- Sn₂Mn₂Ba in I4/mmm, +2.25% shear strain between [100] and [001]: DFT (PBEsol) (remark: doubtful: a reported test of magnetic order or of stability may not show what is said of it) ΔE vs. the undeformed cell -1.304 meV atom⁻¹, shear stress component -0.271 GPa
- Pt₃Ti₃Ge₂C in I4̄m2: DFT (PBEsol) lowest q = 0 optical phonon frequency ν_opt (minus sign if imaginary) 66.72 cm⁻¹
- MgCaGe2P4 in I-4: optPBE-vdW average electron effective mass 0.18 mₑ
- W₂ZrS₅Se in Cm: rVV10 compression modulus 45 GPa